Calculated properties

compound & space group & case & theory & remark & result \\
\hline
Lu3AgO6 & P2/m & - & rMS-RPBEl & doubtful & hole conductivity effective mass (directional harmonic mean) 2.008 m₀ \\
Be2Si2BiSb3 & C2 & - & r2SCAN & - & hole conductivity effective mass (directional harmonic mean) 0.195 m₀; highest zone-center phonon frequency of the computed cell 496.7 cm⁻¹; E$_{mix}$ (ref. BeSiSb$_{2}$ and BeSiBi$_{2}$, both I$\bar{4}$2d) 1.175 meV/atom \\
In$_{2}$SrP$_{2}$ & R$\bar{3}$m, #166 & - & OFR2 & - & hole conductivity effective mass (directional harmonic mean) 0.127 m₀ \\
CdK$_{4}$As$_{2}$ & R$\bar{3}$m, #166 & - & optB88-vdW & doubtful & hole conductivity effective mass (directional harmonic mean) 1.922 m₀ \\
ordered Rb$_{0.5}$K$_{0.5}$Cl & Fm$\bar{3}$m, #225 & - & TPSS & - & hole conductivity effective mass (directional harmonic mean) 1.540 m₀ \\
SrCaAuAs & F-43m & - & LDA & doubtful: the gap is so narrow that the bands may be inverted & hole conductivity effective mass (directional harmonic mean) 0.108 m₀ \\
PtSn$_{2}$Ti$_{2}$S$_{10}$ & P$\bar{3}$m1, #164 & - & TM & - & hole conductivity effective mass (directional harmonic mean) 1.357 m₀ \\
ordered In$_{0.25}$Al$_{0.75}$Sb & P$\bar{4}$m2, #115 & keeping the GaAl$_{3}$Sb$_{4}$ lattice & PBEsol & - & hole conductivity effective mass (directional harmonic mean) 0.160 m₀ \\